We ran optB88-vdW//rev-vdW-DF2 on AlI3* → AlI2* + I* on the Al-terminated Al3Ti(110) surface with 3.6 N(CH3)2/nm² preadsorbed (1.4 nm² cell) (remark: the same calculation in rev-vdW-DF2 missed its lab check on clean surfaces' barriers; the layer rearranges into a higher form than its reference, and a lower one may exist; the barrier may be too high, as the path starts above the reactants' lowest state; the saddle has no imaginary mode on a rigid slab) and found that its E_a from the adsorbed reactant is 1.09 eV.

When the aqueous-phase hydrolysis of the Sn-O linkage by H3O⁺ in the Sn(OH)3-OSn(OH)3 cluster representing SnO2 (4 further explicit waters, etchant at 1 mol/L, hydrolysis) is calculated with ωB97M-V/SMD//B3LYP-D4 (remark: this method missed its lab check; includes the metal's uptake of water; the metal may hold too few waters; forms with a further bridge, which can be much lower, were left out), the electronic energy change on forming the reactant complex from the isolated reactants is -197.2 kJ/mol and the electronic energy of the transition state relative to the separated reactants (Sn-O breaks and 2 H transfers) is -132.1 kJ/mol.

When C on P's site next to P on In's site in zinc-blende InP [F-43m] (charge +1, atom: C with 1 P at 1.78 Å and 3 In at 2.36 Å, part of the defect) is calculated with HSE06 ΔSCF on r2SCAN geometries (remark: such values missed their lab check; one k-point can split like atoms by about 0.3 eV), the C 1s core-level binding energy shift relative to substitutional C on the P site in charge state -1 is 1.33 eV.

When the reaction O-H* + O-Mg(OH)* → (O)2Mg* + H2O (condensation; following O-H* + MgCp2 → O-Mg(C5H5)* + CpH and then O-Mg(C5H5)* + H2O → O-Mg(OH)* + CpH; the grafted Mg is bonded to one O and two OH of the surface) on hydroxylated α-Al2O3(0001) with 15.3 bridging OH per nm² (1.37 nm² cell) is calculated with HSE06-D3(BJ)//r2SCAN+rVV10, the vacuum-referenced LUMO level of the slab after the step and desorption of any gaseous product is -0.77 eV.